* diamond cubic silicon, C–Zn complex (C_{Si}–Zn_{Si}), charge 0, spin 1, about C3v symmetry, nucleus: Si with 4 Si at 2.36 Å, 5.95 Å from the atom with the most spin, mean of 6 alike: HSE06 net spin on the atom (in its Voronoi cell) 0.015 electrons, net s spin on the atom (in its PAW sphere) 0.001 electrons, net p spin on the atom (in its PAW sphere) 0.006 electrons, net d spin on the atom (in its PAW sphere) 0.001 electrons